{"compound": "orthorhombic hafnium dioxide (HfO2)", "space_group": "Pca2_1", "system": "magnesium–fluorine complex (Mg_{Hf}–F_{O}), charge 0, spin 1/2, on the O site with 3 Hf at a mean 2.10 Å, about C1 symmetry, nucleus: Hf with 7 O at 2.02 to 2.24 Å, 2.24 Å from the atom with the most spin", "method": "PBEsol on HSE06 geometries", "remark": "this charge is never the stable one; the electron may be partly the host's own; the isotropic part lacks core polarization", "Hf-177 isotropic HFCC [MHz]": -12.6, "axial part (A∥ − A_iso)/2 of the ¹⁷⁷Hf hyperfine tensor [MHz]": 0.03}